Simulation summary

Within MACE-MPA-0 (machine-learned potential), trigonal TiZrO$_2$ (P321) is found to have a ΔE$_f$ of -2.46 eV atom⁻¹.